tetragonal (P42/nmc) Hf0.5Zr0.5O2 doped with 37.5 at.% Ce (cation basis), fully relaxed, single Ce12Hf10Zr10O64 SQS / DFT-PBEsol (remark: the same calculation in r2SCAN+rVV10 missed its lab check) / energy relative to the antipolar Pbca phase: -29.1 meV per formula unit
tetragonal (P42/nmc) Hf0.5Zr0.5O2 doped with 12.5 at.% Si (cation basis), fully relaxed, single Hf14Zr14Si4O64 SQS / DFT-PBEsol (remark: the same calculation in r2SCAN+rVV10 missed its lab check; the tetragonal cell is distorted, and is tetragonal only on average) / energy relative to the antipolar Pbca phase: -121.5 meV per formula unit